Computed values

InAlPAs(11-20) slab (space group R3m), 10.1 Å thick film
functional: DFT (r2SCAN)
electron affinity: 4.28 eV

TaNb (space group Pm-3m)
functional: DFT (r2SCAN)
density of states within about 0.4 eV of the Fermi level: 1.275 states/eV per atom

Sn2GeSiO8 (space group Cmmm), neutral Sn vacancy (V_Sn), periodic cell with 24 atoms
functional: DFT (PBE)
mean outward shift of the defect site's first shell of neighbours: 0.129 Å
largest shift of a host atom: 0.379 Å

wurtzite MgTe(10-10) slab (space group P63mc), 16.0 Å thick film
functional: DFT (PBE)
ionization energy: 5.81 eV

rock-salt TlBr (space group Fm-3m), (110) surface, 4.6 Å film
functional: PW91
remark: doubtful: it includes the strain energy of another functional's geometry
surface energy: 0.08 J/m2

Li2TaNbO6 (space group R3), neutral Li vacancy (V_Li) (site 1 of 2), periodic cell with 40 atoms
functional: DFT (r2SCAN)
net spin moment of the cell: 0.995 μB
largest spin moment on one atom: 0.067 μB

GaAl3PAs3(010) slab (space group Cm), 6.0 Å thick film
functional: SCAN
electron affinity: 5.03 eV

RuCoAl2(110) slab (space group P4/mmm), 6.2 Å thick film
functional: DFT (PBEsol)
density of states within about 0.2 eV of the Fermi level: 0.956 states/eV per atom
spin polarisation near the Fermi level: -36.41 %
largest spin moment on one atom: 0.600 μB

ZrTi2N3 (space group I4/mmm), neutral N vacancy (V_N) (next to 5 Ti and 1 Zr), periodic cell with 30 atoms
functional: DFT (PBE)
density of states within about 0.4 eV of the Fermi level: 0.442 states/eV per atom

cubic Si3N4, neutral N vacancy (V_N), periodic cell with 28 atoms
functional: DFT (PBE)
calculated gap between filled and empty levels: 0.000 eV

BeSiP2(11-20) slab (space group R3m), 5.4 Å thick film
functional: PBE+D3
work function: 5.40 eV

GeSiN2O(010) slab (space group Cm), 6.0 Å thick film
functional: RPBE
electron affinity: 4.48 eV